Simulation summary

DFT (PBEsol) gives orthorhombic silver gold gallium sulfide (AgAuGa2S4) [P222_1] (SL with (m, n) = (2, 2)) a mean interatomic distance between gold and its 4 nearest neighbouring atoms of 2.486 angstrom.